Computed values

- SnAg2BaS4 [I222, no. 23], +1% biaxial strain parallel to (001), zero out-of-plane strain: SevenNet-l3i5 (machine-learned potential) energy relative to the unstrained cell 1.228 meV/atom, mean in-plane stress, positive in tension 0.735 GPa
- ordered Hf0.5Ti0.5O2 [C2, no. 5], biaxially strained by -2% in the (001) plane: PET-OMat-S (machine-learned potential) energy relative to the unstrained cell 6.823 meV/atom, mean in-plane stress, positive in tension -4.188 GPa
- ZrTi3S8 [C222], -1% biaxial strain in the (001) plane: MACE-MPA-0 (machine-learned potential) energy relative to the unstrained cell 0.858 meV/atom, mean in-plane stress, positive in tension -0.661 GPa
- Zr4CuLiSb6 [I-42m, no. 121], -1% [110] uniaxial strain: vdW-DF-cx (remark: doubtful) energy relative to the unstrained cell 0.514 meV/atom
- C15 Co2Ti, +3% [001] uniaxial strain: EAM (force field) energy relative to the unstrained cell 5.131 meV/atom, uniaxial stress, positive in tension 4.112 GPa
- ordered Mg0.2Hg0.8S [I-4, no. 82], under uniaxial strain of +3% in the [110] direction, other dimensions fixed: DFT-PBEsol energy relative to the unstrained cell 5.400 meV/atom, uniaxial stress, positive in tension 2.362 GPa
- ordered Ge1.5Si1.5N4 [Cc, no. 9], strained +1.5% in shear between [010] and [001]: PET-MAD-S 1.6 (machine-learned potential) energy relative to the unstrained cell 0.856 meV/atom, shear stress 1.610 GPa
- PbGeCS [P3m1, no. 156], biaxially strained by -1.5% in the (0001) plane: PBE+D3(BJ) energy relative to the unstrained cell 7.220 meV/atom, mean in-plane stress, positive in tension -3.826 GPa
- NaCuH2S2 [Pccm], +1% biaxial strain in the (010) plane, other dimensions held: PET-OMat-S+D3(BJ) (machine-learned potential) (remark: doubtful: it relaxed to a cell whose proportions differ from the given one's by over 8%) energy relative to the unstrained cell 0.610 meV/atom, mean in-plane stress, positive in tension 0.623 GPa
- MoW2 [Fmmm, no. 69], +1.5% [010] uniaxial strain: PET-MAD-S 1.6 (machine-learned potential) energy relative to the unstrained cell 3.292 meV/atom, uniaxial stress, positive in tension 4.412 GPa
- HfZrSiO6 [P2, no. 3], +3% [010] uniaxial strain: CHGNet 0.3.0+D3(BJ) (machine-learned potential) energy relative to the unstrained cell 1.785 meV/atom, uniaxial stress, positive in tension 0.878 GPa
- ordered Ge0.25Si0.75O2 [Cmmm, no. 65], biaxially strained by -0.8% in the (001) plane: PET-OMAD-S (machine-learned potential) energy relative to the unstrained cell 1.621 meV/atom, mean in-plane stress, positive in tension -3.957 GPa
- parkerite-type Bi2Pd3Se2, +3% biaxial strain parallel to (010), zero out-of-plane strain: MACE-MPA-0 (machine-learned potential) energy relative to the unstrained cell 13.69 meV/atom, mean in-plane stress, positive in tension 2.890 GPa
- SiC [Pmm2, no. 25], biaxially strained by +1.2% in the (010) plane: DFT-r2SCAN (remark: doubtful) energy relative to the unstrained cell 3.578 meV/atom
- IrMgSr2O6 [Fm-3m, no. 225], biaxially strained by -3.6% in the (001) plane: PET-OMat-S (machine-learned potential) (remark: not the ground state) energy relative to the unstrained cell 29.47 meV/atom, mean in-plane stress, positive in tension -11.13 GPa
- B4N3As [Pmm2, no. 25], biaxially strained by -0.5% in the (100) plane: GFN1-xTB (tight binding) energy relative to the unstrained cell 0.865 meV/atom, mean in-plane stress, positive in tension -3.659 GPa